Calculated properties

At the N12 level, trigonal Pb6SSe4Te (P3m1) (+1.2% (0001) biaxial strain) shows an average volume per atom of 29.6 Å³ per atom.
At the v2-sregTM level, HfPd (P4/nmm) (-3% biaxial strain in the (110) plane) shows a calculated bandgap of 0.00 eV.
According to TASK, Te2SeSO8 (Cm) (-0.5% uniaxial strain along [010]) has an electron band mass of 0.63 mₑ.
At the HSE06 hybrid DFT level, orthorhombic silver indium ditelluride (AgInTe2) (Pmc2_1) (remark: doubtful: it includes the strain energy of another functional's geometry) shows a configurational energy (Pna21 ordering taken as zero) of 4.738 meV atom⁻¹.
According to MACE-MPA-0 (machine-learned potential), tetragonal Zr2FeRh (P4/mmm) has a Debye temperature from elastic constants of 295.5 K.
At the r2SCAN meta-GGA level, cubic TiFe2Ga (Fm-3m) (-1.5% (001) biaxial strain) shows a calculated bandgap of 0.00 eV.
At the HSE06 hybrid DFT level, TaPt2Ni (Pmmn) shows a min. optical phonon freq. at Γ (imag. as negative) of 92.08 1/cm.
According to HSE06 hybrid DFT, Sr3AsClBr2 (P4/mmm) (-1% biaxial strain in the (001) plane) has a lattice constant a of 6.113 Å, a length of lattice vector c of 6.299 Å, a mass density of 3.760 g/cc, a mean NN distance of 3.057 Å, a shortest Cl–neighbor distance in the first coordination shell of 3.057 Å and a longest Cl bond length in the first coordination shell of 3.057 Å.
At the r2SCAN+rVV10 level, MgNi2Cl6 (C2/m) shows a magnetic moment per atom of 0.44 μB/atom.
At the N12 level, tetragonal AgCu2PS4 (I-42m) shows a formation energy from the elements of -0.22 eV/atom.
According to DFT (PBEsol), hexagonal Zr6NiSn2 (P-62m) has a mean density of states in a window of roughly ±0.2 eV centred on E_F of 1.037 states/eV per atom.
At the r2SCAN+D3(BJ) level, orthorhombic CFN (Pmmn) (at 1.5 GPa) (remark: without LO-TO splitting) shows a highest optical phonon frequency at Γ of 2378 1/cm.
According to DFT (PBEsol), Co2Mg3 (P-3m1) (remark: doubtful) has a magnetic moment per atom of 0.38 μB/atom.
According to HSE06 hybrid DFT, monoclinic Cs2HgS2 (C2/m) has a calculated direct band gap of 3.107 eV.
At the r2SCAN meta-GGA level, monoclinic HfZrW2C4 (P2/m) shows a mean density of states in a window of roughly ±0.2 eV centred on E_F of 0.263 states/eV per atom, a Hill-averaged shear modulus G_H of 217.5 GPa, a modulus of elasticity (Hill average) of 528.9 GPa, a Poisson's ratio from the Hill-averaged bulk and shear moduli of 0.216, a longitudinal wave velocity of the polycrystalline aggregate of 6.927 km/s and an isotropic aggregate V_S of 4.169 km/s.
According to r2SCAN meta-GGA, cubic Fe13Ge3 (Pm-3m) (uniaxial [111] strain of -1.5%) has a mean density of states in a window of roughly ±0.4 eV centred on E_F of 0.665 states/eV per atom, a spin polarization near E_F of -41.40 % and a largest single-site spin moment (m_max) of 2.746 Bohr magnetons.